According to PBEsol+DMFT, half-Heusler TiPtGe [F-43m] (-0.75% uniaxial strain along [110]) has a maximum dynamically screened moment of a d shell in the paramagnetic state of 0.000 μB and a largest instantaneous d-shell moment m_inst of 1.573 μB. At the PBEsol+DMFT level, Hf2MoSi6 [C222] shows a maximum dynamically screened moment of a d shell in the paramagnetic state of 0.070 μB, a largest instantaneous d-shell moment m_inst of 1.723 μB and a mass enhancement m*/m of 1.028. At the PBEsol+DMFT level, CrP4 [Immm] shows a maximum dynamically screened moment of a d shell in the paramagnetic state of 1.719 μB and a largest instantaneous d-shell moment m_inst of 2.413 μB. According to PBEsol+DMFT, TiAuAl [F-43m] has a maximum dynamically screened moment of a d shell in the paramagnetic state of 0.016 μB and a largest instantaneous d-shell moment m_inst of 1.638 μB. According to PBEsol+DMFT, ZrNbAl6 [Cmmm] has a maximum dynamically screened moment of a d shell in the paramagnetic state of 0.065 μB, a largest instantaneous d-shell moment m_inst of 1.736 μB and a mass enhancement m*/m of 1.042. At the PBEsol+DMFT level, RuAg4 [R-3m] shows a maximum dynamically screened moment of a d shell in the paramagnetic state of 0.673 μB, a largest instantaneous d-shell moment m_inst of 1.716 μB and a mass enhancement m*/m of 1.531. At the PBEsol+DMFT level, Ti2Sn [P-62m] shows a maximum dynamically screened moment of a d shell in the paramagnetic state of 0.305 μB, a largest instantaneous d-shell moment m_inst of 1.704 μB and a mass enhancement m*/m of 1.298. At the PBEsol+DMFT level, FeCuN [P4/nmm] shows a maximum dynamically screened moment of a d shell in the paramagnetic state of 1.528 μB, a largest instantaneous d-shell moment m_inst of 2.267 μB and a mass enhancement m*/m of 2.860. According to PBEsol+DMFT, YTi2Ga4 [I4/mmm] has a maximum dynamically screened moment of a d shell in the paramagnetic state of 0.319 μB, a largest instantaneous d-shell moment m_inst of 1.664 μB and a mass enhancement m*/m of 1.217. According to PBEsol+DMFT, VTe2 [P63mc] has a maximum dynamically screened moment of a d shell in the paramagnetic state of 1.272 μB, a largest instantaneous d-shell moment m_inst of 2.242 μB and a mass enhancement m*/m of 2.353. At the PBEsol+DMFT level, Zr2NbTaN4 [Pmm2] shows a maximum dynamically screened moment of a d shell in the paramagnetic state of 0.125 μB, a largest instantaneous d-shell moment m_inst of 1.589 μB and a mass enhancement m*/m of 1.034. According to PBEsol+DMFT, YNiB2 [Amm2] has a maximum dynamically screened moment of a d shell in the paramagnetic state of 0.070 μB, a largest instantaneous d-shell moment m_inst of 1.075 μB and a mass enhancement m*/m of 1.090. At the PBEsol+DMFT level, VPtS3Se [P3m1] shows a maximum dynamically screened moment of a d shell in the paramagnetic state of 0.952 μB, a largest instantaneous d-shell moment m_inst of 1.986 μB and a mass enhancement m*/m of 1.886. According to PBEsol+DMFT, MoWO4 [P-421m] has a maximum dynamically screened moment of a d shell in the paramagnetic state of 0.221 μB, a largest instantaneous d-shell moment m_inst of 1.639 μB and a mass enhancement m*/m of 1.229. According to PBEsol+DMFT, BaNiGe [P4/nmm] has a maximum dynamically screened moment of a d shell in the paramagnetic state of 0.079 μB, a largest instantaneous d-shell moment m_inst of 0.995 μB and a mass enhancement m*/m of 1.147. At the PBEsol+DMFT level, infinite-layer CaCuO2 (+3% biaxial strain in the (100) plane) shows a maximum dynamically screened moment of a d shell in the paramagnetic state of 0.237 μB, a largest instantaneous d-shell moment m_inst of 0.792 μB and a mass enhancement m*/m of 2.078.